First-principles data

crystal & symmetry & case & method & remark & result \\
\hline
CdHgZn2Te4 & P-4m2 & - & GGA-PBEsol & without LO-TO splitting & top zone-centre optical mode 185 cm⁻¹ \\
CsCdBiBr6 & P312 & - & LDA & - & V/N 37.7 Å^3/atom \\
ScMoN3 & Ama2 & (100) plane strained biaxially by +4.5%, remaining dimensions unchanged & r2SCAN+rVV10 & - & calculated lowest direct bandgap 1.615 eV \\
SrCd2Bi2 & P-3m1 & - & BEEF-vdW & - & V/N 34.8 Å^3/atom \\